DFT results

formula  method  remark  0 K dissociation energy [eV]
loss of neutral SiH3O from gas-phase Ga(OSiH3)⁺ to give Ga⁺  ωB97M-V//ωB97X-D3(BJ)  not checked against measurements  1.19